Simulation summary

the sublimation Zr2(C8H13O3)2(OiPr)6(s) → Zr2(C8H13O3)2(OiPr)6(g) (C8H13O3 has SMILES CC([O-])=CC(=O)OC(C)(C)C) (molecular crystal, space group P-1, 2 formula units per primitive cell) was studied in rev-vdW-DF2 (remark: this method missed its lab check on differences between like compounds), where its change in zero-point vibrational energy (ZPVE) upon sublimation equals -4.6 kJ/mol. solid Nb(C9H20N3)(NMe2)4 (C9H20N3 has SMILES CCN=C([N-]C(C)(C)C)N(C)C) (molecular crystal, space group P21/c, 4 formula units per primitive cell, hypothetical packing copied from the Ta analogue) was studied in rev-vdW-DF2 (remark: this method missed its lab check on differences between like compounds), where its change in zero-point vibrational energy (ZPVE) upon sublimation equals -1.0 kJ/mol. the sublimation Zr2(C6H18N4Si)2(NMe2)4(s) → Zr2(C6H18N4Si)2(NMe2)4(g) (C6H18N4Si has SMILES CN(C)[Si]([N-2])(N(C)C)N(C)C) (molecular crystal, space group C2/c, 2 formula units per primitive cell) was studied in rev-vdW-DF2 (remark: this method missed its lab check on differences between like compounds), where its change in zero-point vibrational energy (ZPVE) upon sublimation equals -2.9 kJ/mol. the vaporization of solid Nb₂Cl₁₀ to Nb₂Cl₁₀(g) (molecular crystal, space group P21/c, 2 formula units per primitive cell) was studied in rev-vdW-DF2 (remark: this method missed its lab check on differences between like compounds), where its change in zero-point vibrational energy (ZPVE) upon sublimation equals -2.2 kJ/mol. Within rev-vdW-DF2, solid Ti(C5H5)2Cl2 (molecular crystal, space group P-1, 4 formula units per primitive cell, hypothetical packing copied from the Zr analogue) (remark: this method missed its lab check on differences between like compounds) is found to have a change in zero-point vibrational energy (ZPVE) upon sublimation of -2.7 kJ/mol. Within rev-vdW-DF2, solid W(C3H6N2)(CO)5 (C3H6N2 has SMILES [C-]1=[NH+]CCN1) (molecular crystal, space group P-1, 2 formula units per primitive cell) (remark: this method missed its lab check on differences between like compounds) is found to have a change in zero-point vibrational energy (ZPVE) upon sublimation of -4.2 kJ/mol. solid Ti(C7H9N)Br4 (C7H9N has SMILES Cc1cccc(C)n1) (molecular crystal, space group C2, 2 formula units per primitive cell) was studied in rev-vdW-DF2 (remark: this method missed its lab check on differences between like compounds), where its change in zero-point vibrational energy (ZPVE) upon sublimation equals -2.2 kJ/mol. the sublimation Co2(CO)8(s) → Co2(CO)8(g) (molecular crystal, space group P21/m, 4 formula units per primitive cell) was studied in rev-vdW-DF2 (remark: this method missed its lab check on differences between like compounds), where its change in zero-point vibrational energy (ZPVE) upon sublimation equals -4.0 kJ/mol.